DFT results

crystal; symmetry; system; method; computed bandgap [eV]; experimental value
Cs3AsS4; I-43m; -; MN12-SX; 2.99; -
zinc-blende Si0.5Ge0.5; F-43m; -1% axial strain in the [001] direction; PBE0; 1.61; Si0.5Ge0.5 (alloy, amorphous): optical gap 1.45 eV (film, hydrogenated a-Si,Ge:H, about 50 at.% Ge, glow discharge, Tauc plot)
PdPt3Se8; R-3m; shear strain of +3.6% between the [11-20] and [0001] directions; r2SCAN+D3(BJ); 0.00; -
AlGaInP3; I4mm; lattice parameters set to InGaAlAs3 values; DFT-PBEsol; 0.00; -
COTe; R3m; -; HSE06+D3; 3.98; -
Mo2NbHfS8; P-6m2; -; vdW-DF3-opt1; 0.00; -
Pd2Si; P-62m; (11-20) in-plane biaxial strain of -3%; DFT-PBEsol; 0.00; unstrained Pd2Si (P-62m): band gap 0 eV (a metal, no gap)
monoclinic benzene (C6H6); -; (001) in-plane biaxial strain of -3%; r2SCAN+D3(BJ)-ATM; 4.53; -